First-principles data

rhombohedral B2NP (space group R3m), with the lattice vectors of B2NAs
functional: GGA-PBE
avg. NN distance r_NN: 1.751 Å
avg. NN distance at the P site (4 neighbors): 1.948 Å

tetragonal SnO2 (space group P42/mnm), with the lattice vectors of BiO2
functional: GGA-PBEsol
avg. NN distance r_NN: 2.222 Å
avg. NN distance at the Sn site (6 neighbors): 2.233 Å

hexagonal ZrTiInN (space group P-6m2), -2.25% biaxial (0001) strain at constant perpendicular cell length
functional: GGA-PBE
avg. NN distance r_NN: 2.366 Å
minimum first-shell coordination distance d_min of N: 2.085 Å
distance from N to its farthest first-shell neighbor: 2.256 Å

CaCoNiAs2 (space group I-4m2), +2% biaxial strain in the (110) plane, other dimensions held
functional: GGA-PBEsol
avg. NN distance r_NN: 2.495 Å
minimum first-shell coordination distance d_min of Ni: 2.335 Å
distance from Ni to its farthest first-shell neighbor: 2.335 Å